crystal	space group	case	functional	remark	result
Mo6PtGa	Pm-3	neutral V(Mo), 32-atom supercell, elemental reference states	MS-PBEl	doubtful: it includes the strain energy of another functional's geometry	defect formation enthalpy ΔH_f 3.0 eV
In8Al	-	(100) slab, thickness ~10 Å, Pb replacing the outermost In atoms	optB88-vdW	doubtful	electronic DOS in a window of about ±0.2 eV centered on the Fermi energy 0.500 states/eV per atom
La9Ga4	I4/m	-	DFT-r2SCAN	-	cell length a 12.42 Å; lattice parameter c 5.199 Å; crystal density 6.336 g cm⁻³; average nearest-neighbour interatomic distance 3.111 Å; shortest interatomic contact 3.089 Å
Sn4GeSi7	P1	Al substituting for Sn (site 2 of 4), 1 in 12	HSEsol	-	electronic DOS in a window of about ±0.4 eV centered on the Fermi energy 0.047 states/eV per atom